{"compound": "tetragonal HfSiO₄", "space_group": "No. 141", "system": "(100) slab", "method": "DFT (r2SCAN)", "VBM depth below vacuum (semi-local functional) [eV]": 8.32, "semi-local DFT electron affinity (EA) [eV]": 2.32}
{"compound": "triclinic In₃AuO₆", "space_group": "No. 2", "system": "(110) slab", "method": "DFT (r2SCAN)", "VBM depth below vacuum (semi-local functional) [eV]": 6.54, "semi-local DFT electron affinity (EA) [eV]": 4.88}
{"compound": "SrCu2O2", "space_group": "I41/amd", "system": "(100) surface, against: Si", "method": "DFT (r2SCAN)", "VBM depth below vacuum (semi-local functional) [eV]": 3.74, "semi-local DFT electron affinity (EA) [eV]": 1.62}